At the DFT (PBE) level, SnZrBa$_2$O$_6$ [P4/mmm] (remark: doubtful: it includes the strain energy of another functional's geometry) shows a formation enthalpy of -2.73 eV atom⁻¹. At the PET-OMat-S (machine-learned potential) level, Hf2CoPt3Si4 [C222] shows a formation enthalpy of -0.76 eV atom⁻¹. At the r2SCAN meta-GGA level, AlZnCuAs$_2$ [Pmmm] shows a density of states at the Fermi level of 0.437 states/eV per atom. According to HSE06@PBE, AlBN$_2$ [R3m] ((0001) plane strained biaxially by +2%) has a calculated electronic band gap of 4.54 eV. According to r2SCAN meta-GGA, Lu$_2$Y$_2$La$_2$O$_9$ [P3m1] has a lattice parameter a of 3.726 Å, a c lattice constant of 17.71 Å, a density of 7.404 g/cm³ and a ⟨d$_{NN}$⟩ of 2.300 Å. According to DFT-LDA, SnRuSr$_2$O$_6$ [C2/m] has a formation enthalpy of -2.41 eV atom⁻¹. At the DFT (PBE) level, SnHf$_2$GeO$_8$ [Cmmm] ((001) plane strained biaxially by +1%) shows an electron band mass of 0.32 m₀. At the PET-OMat-S (machine-learned potential) level, WGeSiO$_6$ [P2] (remark: without LO-TO splitting) shows an ω$_{max}$(Γ) of 968 1/cm. According to DFT (PBE), Ni$_6$CSn$_2$ [P$\bar{6}$2m] has a calculated electronic band gap of 0.00 eV. At the MACE-MPA-0+D3(BJ) (machine-learned potential) level, ordered Sc$_{0.5}$In$_{0.5}$N [R$\bar{3}$m] shows a modulus of rigidity (Hill average) of 108.2 GPa, an isotropic Young's modulus in the Voigt–Reuss–Hill (VRH) scheme of 270.8 GPa, an elastic constant C$_{11}$ of 372.3 GPa, an elastic constant C$_{12}$ of 126.8 GPa, an elastic constant C$_{13}$ of 89.48 GPa and an elastic constant C$_{33}$ of 296.5 GPa. According to DFT (PBE), a 2D sheet of ZrSSe has a calculated min. direct gap of 1.153 eV. At the DFT (PBE) level, PdCo$_3$GeSi$_3$ [R3] (uniaxial [0001] strain of -2.4%) shows a lattice parameter a of 6.497 Å, a c lattice constant of 7.894 Å, a density of 7.596 g/cm³, a ⟨d$_{NN}$⟩ of 2.358 Å, a d$_{min}$(Si–first shell) of 2.338 Å and a longest Si–neighbour distance in the first coordination sphere of 2.980 Å.